When KRbSnCl6 [P3m1] is calculated with r2SCAN (remark: doubtful: the cell and its end members may not have kept one structure), the mixing energy relative to Rb2SnCl6 and K2SnCl6 in the P-3m1 structure is 0.119 meV/atom.